Simulation summary

Formula  Symmetry  System  Method  Remark  Result  experiment
orthorhombic C7F9N  #43  -  r²SCAN+D3(BJ)  -  volume 12.4 Å³/atom  -
AuZnBi  Cmcm  -  r²SCAN+rVV10  doubtful: two programs disagree under rev-vdW-DF2  lattice parameter b 19.21 Å  -
cubic PuGa  #221  -  HSE06 hybrid DFT  doubtful: it includes the strain energy of another functional's geometry  energy relative to the I4/mmm phase 249.3 meV per atom  -
zinc-blende BeTe  -  shear strain of +4.5% between the [110] and [001] directions  PBEsol+D3(BJ)  -  theoretical minimum direct band gap 3.338 eV  unstrained BeTe (F-43m): smallest direct gap 4.2 eV